low-density non-crystalline InGaZnO4 (mass density 5.24 g/cm³), Ga atom (bonded to 4 O at 1.83 to 1.85 Å), defect-free quenched configuration #6 by HSE06 on r²SCAN geometries (remark: such values missed their lab check; a learned potential made the glass) => ⁷¹Ga quadrupolar coupling constant C_Q -14.9 MHz
AlN (wurtzite), Nd content 16.7% of cation sites, stress-free, Al40Nd8N48 SQS supercell, one configuration, monodomain by HSE06 (remark: not checked against measurements) => elastic stiffness constant C11 301 GPa, elastic stiffness constant C12 133 GPa, elastic stiffness constant C13 110 GPa, elastic stiffness constant C33 305 GPa, elastic stiffness constant C44 86 GPa